Calculations on the (11-20) surface plane of InAuSb2 in P3m1 (film thickness 6.4 Å) with r2SCAN+D4 yield an electron affinity of 4.67 eV.

With optB88-vdW, we obtain for a sheet of Hf2SSe3 in Pmn21 (2 layers) (remark: doubtful) an electron affinity of 5.21 eV.

With HSE06, we obtain for the (100) surface plane of ScNbPt2Sn2 in Pmn21 (film thickness 8.8 Å) an electron affinity of 3.99 eV.

With HSE06, we obtain for the (010) surface plane of Cs2Cu2SSe in Amm2 (film thickness 8.0 Å) an electron affinity of 2.18 eV.

Calculations on a sheet of PtPd3Se8 in C2/m (1 layer) with mBEEF yield an electron affinity of 4.96 eV.

Calculations on the (110) surface plane of BaVS3 in C2221 (film thickness 11.4 Å) with HSE06 yield an electron affinity of 2.88 eV.

With HSE06, we obtain for a 2D sheet of TiMn2S6 an electron affinity of 5.28 eV.

Calculations on the (11-20) surface plane of Ga4N3P in R3m (film thickness 5.0 Å) with r2SCAN+SOC yield an electron affinity of 4.25 eV.

Calculations on the (001) surface of K2UO4 in I4/mmm (13.2 Å film) with r2SCAN+SOC yield an electron affinity of 1.90 eV.

Calculations on the (100) surface plane of GaAl2N3 in C2/m (film thickness 6.2 Å) with PBEsol yield an electron affinity of 3.31 eV.

With HSE06, we obtain for the (10-10) surface plane of BeZn2STe2 in P63mc (film thickness 10.4 Å) an electron affinity of 3.30 eV.

With HISS, we obtain for a sheet of Hf5S8Se2 in C2/m (2 layers) an electron affinity of 4.92 eV.

With TASK, we obtain for the (001) surface plane of K2CdSnS4 in I-42m (film thickness 16.8 Å) an electron affinity of 4.78 eV.

With r2SCAN+rVV10, we obtain for the (10-10) surface plane of IrF3 in R-3c (film thickness 5.7 Å) an electron affinity of 5.81 eV.

Calculations on the (110) surface plane of rocksalt RaO (film thickness 16.0 Å) with N12-SX yield an electron affinity of 1.00 eV.

With HSE06, we obtain for the (010) surface of Mg3S2Se in Cc (18.3 Å film) an electron affinity of 2.97 eV.

Calculations on the (11-20) surface plane of TlAsTe2 in R3m (film thickness 10.4 Å) with r2SCAN yield an electron affinity of 3.78 eV.

With rVV10, we obtain for a 2D sheet of MgMn2O8 in P-3m1 (1-layer slab) an electron affinity of 6.69 eV.

Calculations on a sheet of ScSb5Se3Te6 in Cm (2 layers) with HSE06+D3 (remark: doubtful) yield an electron affinity of 4.51 eV.

With WC, we obtain for the (110) surface plane of PtNiSb4 in P2/m (film thickness 6.3 Å) an electron affinity of 4.50 eV.

Calculations on the (100) surface plane of TlNbOF4 in C2 (film thickness 9.3 Å) with HISS yield an electron affinity of 3.58 eV.

Calculations on the (001) surface plane of PdTeI in P42/mmc (film thickness 11.2 Å) with r2SCAN yield an electron affinity of 5.48 eV.

With mBEEF, we obtain for the (11-20) surface plane of CdS in R3m (film thickness 10.3 Å) an electron affinity of 4.18 eV. Experiment gives CdS (P63mc) an electron affinity of 4.5 eV (approximate value).

With r2SCAN, we obtain for the (110) surface plane of AgInHfS3 in Cmcm (film thickness 10.5 Å) an electron affinity of 4.25 eV.

Calculations on a sheet of V2MnBr6 in C2/m (1 layer) with r2SCAN+rVV10 (remark: not the ground state) yield an electron affinity of 3.65 eV.

With LDA, we obtain for the (110) surface plane of zircon-type ScAsO4 in I41/amd (film thickness 7.1 Å) an electron affinity of 4.72 eV.

With mTASK, we obtain for the (110) surface plane of ceria (CeO2) in Fm-3m (film thickness 9.5 Å) an electron affinity of 2.39 eV. Experimentally, CeO2 (Fm-3m) has an electron affinity of 4 eV (from conduction band minimum versus vacuum).

With PBEsol, we obtain for the (11-20) surface plane of Li4SrBi2 in R-3m (film thickness 4.8 Å) an electron affinity of 2.76 eV.

With r2SCAN+D3(BJ), we obtain for a 2D sheet of Sb2SeTe2 in C2/m (1-layer slab) an electron affinity of 4.35 eV.

With HSEsol, we obtain for the (101) surface of AuGaSe2 in P42/m (17.6 Å film) an electron affinity of 3.59 eV.

With HSE06, we obtain for the (010) surface plane of Cd3ZnS3Te in Cm (film thickness 8.3 Å) an electron affinity of 3.68 eV.

Calculations on the (100) surface plane of CsLi2Sb in Pmmn (film thickness 9.5 Å) with HISS+SOC yield an electron affinity of 1.95 eV.